First-principles data

4H-carborundum, point defect Si_i, 4H stacking, Q = -1, electron spin 1/2, roughly C1 defect geometry
functional: PBEsol on HSE06 geometries
remark: this charge is never the stable one
net spin on all the C atoms: 0.35 electrons
net spin on all the Si atoms: 0.65 electrons

gas-phase dissociative electron attachment e⁻ + TaCl3(OiPr) → TaCl2(OiPr) + Cl⁻
functional: PBE0-D3(BJ)//ωB97X-D3(BJ)
remark: not checked against measurements
thermochemical threshold energy at 0 K: 0.85 eV

gas-phase dissociative ionization e⁻ + MoO2Cl2(py) → MoOCl2(py)⁺ + O + 2 e⁻, py: pyridine
functional: B2GP-PLYP-D3(BJ)//ωB97X-D3(BJ)
remark: not checked against measurements
thermochemical threshold energy at 0 K: 12.75 eV

c-indium sesquioxide, point defect O_i, spin-polarized, total moment 0 μB at charge state +2 and 1 μB at charge state +1, not the lowest-energy structure but a metastable one at charge state +2
functional: DFT (r2SCAN)
remark: one vibration describes it poorly; one charge would lose its carrier to a band; the host also self-traps holes; such barriers missed their lab check, and real ones can be far lower
classical capture barrier from the configuration-coordinate curves (hole capture at charge +1): 0.83 eV

Ni3Si (space group Pm-3m), Si on Ni's site paired with one Ni vacancy
functional: r2SCAN + transition-state theory with r2SCAN vibrations
remark: this method missed its lab check on diffusion in compounds; uses lower magnetic states in which it wasn't relaxed
log10 of the defect's own diffusion coefficient in cm²/s at 300 °C: -12.1

bare Ir(111) slab, C atom (bonded to 3 H and C) of intact adsorbed (1,3-cyclohexadiene)(methylcyclopentadienyl)iridium, θ = 0.98 nm⁻²
functional: RPBE ΔSCF on r2SCAN+rVV10 geometries
remark: not checked against measurements; partly dissociated, with a bond stretched by over 18%
core-level C 1s binding-energy shift (relative to C bonded to 3 H and C in gaseous Ir(MeCp)(chd), after adding the adsorbate-free surface's work function): -0.56 eV

the gas-phase reaction GeCl3(NSi2H6) → GeCl3 + NSi2H6, NSi2H6: disilylamido
functional: a collision-limit estimate on PBE0-D3(BJ)
remark: not checked against measurements
log10 of an upper bound on the high-pressure rate constant in s⁻¹ (200 °C): -19.4
log10 of an upper bound on the high-pressure rate constant in s⁻¹ (300 °C): -12.5
log10 of an upper bound on the high-pressure rate constant in s⁻¹ (400 °C): -7.7

elemental silicon-I, point defect B_Si, charge -1, atom: Si with 1 B at 2.08 Å and 3 Si at 2.39 Å, 2.1 Å from the defect
functional: PBEsol ΔSCF on r2SCAN geometries
remark: such values missed their lab check; one k-point can split like atoms by about 0.3 eV; the frozen core may make Si's shifts 10 to 20% too large
core-level Si 2p binding-energy shift (relative to the perfect crystal): -0.29 eV

the gas-phase ion-pair formation e⁻ + MoHF → MoF⁺ + H⁻ + e⁻
functional: ωB97M-V//ωB97X-D3(BJ)
remark: not checked against measurements
thermochemical threshold energy at 0 K: 9.69 eV

substitutional Cl on the O site in amorphous In-Ga-O (In:Ga = 1:5), at an O position whose bonds to Ga were 1.89, 1.93, 2.06 and 2.28 Å long before the defect was created
functional: DD-PBE0
remark: a learned potential made the glass; not checked against measurements; one site in one model; includes a lasting rearrangement of the glass; a lower form of another sort isn't counted
reaction energy of filling the O vacancy (negative if favourable) (from ½Cl2, charge 0 when empty and +1 when filled, Fermi level at the conduction band minimum): -1.47 eV
reaction energy of filling the O vacancy (negative if favourable) (from ½Cl2, charge +2 when empty and +1 when filled, Fermi level at the conduction band minimum): -2.10 eV

isolated neutral Zr–I atom pair, μ < 0 if I is δ−, lowest-energy electronic solution found
functional: scalar-relativistic r2SCAN
dipole moment (0.8 Å apart): 0.73 D
dipole moment (0.9 Å apart): 1.26 D
dipole moment (1 Å apart): 1.62 D
dipole moment (1.1 Å apart): 1.50 D
dipole moment (1.2 Å apart): 0.91 D
dipole moment (1.3 Å apart): 1.23 D

aqueous oxidation of the Si-H bond of Si(OSiH3)2(SiH3)-H (a cluster model of silicon's native oxide) by peracetic acid, explicit solvation by 3 extra waters, 1 molar etchant, oxidation in more than one elementary step
functional: ωB97M-V/SMD//B3LYP-D4
remark: this method missed its lab check
Gibbs energy of the reactant complex relative to the separated reactants (25 °C): 27.4 kJ/mol
Gibbs energy of the first transition state relative to the separated reactants (Si-O forms and 2 H transfers, 25 °C): 67.7 kJ/mol
Gibbs energy of the intermediate relative to the separated reactants (adduct, 25 °C): 62.9 kJ/mol
Gibbs energy of the second transition state relative to the separated reactants (H-O forms, Si-H breaks, O-O breaks and H transfer, 25 °C): 101.5 kJ/mol
Gibbs energy of the product complex relative to the separated reactants (25 °C): -437.6 kJ/mol

reaction AlH(Cp)* → Al(Cp)* + H* on Al/Ir-terminated IrAl(110)
functional: RPBE//rev-vdW-DF2
remark: this method puts whole depositions too far uphill
reaction energy (each species adsorbed separately): -1.06 eV

monoclinic (P21/c) HfO2 with V on 3.12% of the cation sites and N on 1.56% of the anion sites, stress-free, one quasi-random Hf31VO63N cell
functional: DFT (r2SCAN)
remark: not checked against measurements
shortest edge of the pseudocubic cell: 5.111 Å
middle edge of the pseudocubic cell: 5.169 Å
longest edge of the pseudocubic cell: 5.293 Å

bare Ru(0001) vs. methylated a-SiO2 as a SiOCH model (2.8 nm⁻² Si-CH3, 1.4 nm⁻² OH), initial uptake of tricarbonyl(trimethylenemethane)ruthenium after the inhibitor bis(dimethylamino)dimethylsilane (100 Pa; a layer with a one-molecule gap in each cell wherever it stays, which leaves SiOCH with none), precursor gas at 10 Pa
functional: transition-state theory on rev-vdW-DF2//r2SCAN+rVV10 (no better than guessing on published processes)
remark: this method missed its lab check on sticking probabilities; first steps on ideal surfaces, not a film's selectivity; one patch of a glass that a learned potential made; the limits are for a further step that takes 1 s or no time; the slab may have a lower form; this approach missed its lab check on selectivity; uptake on Ru(0001) may be too high; uptake on SiOCH may be too low
lower limit of log10 of the uptake rate on Ru(0001) over that on SiOCH (250 °C): 9.9
lower limit of log10 of the uptake rate on Ru(0001) over that on SiOCH (350 °C): 9.0
upper limit of log10 of the uptake rate on Ru(0001) over that on SiOCH (250 °C): 12.3
upper limit of log10 of the uptake rate on Ru(0001) over that on SiOCH (350 °C): 13.1

the gas-phase ligand exchange Ir(CH2CHCH2)(CO)3 + AlH3 → IrH(CO)3 + AlH2(CH2CHCH2)
functional: ωB97M-V//ωB97X-D3(BJ)
Eckart tunneling factor at the highest transition state (100 °C): 1
Eckart tunneling factor at the highest transition state (200 °C): 1
Eckart tunneling factor at the highest transition state (300 °C): 1
Eckart tunneling factor at the highest transition state (400 °C): 1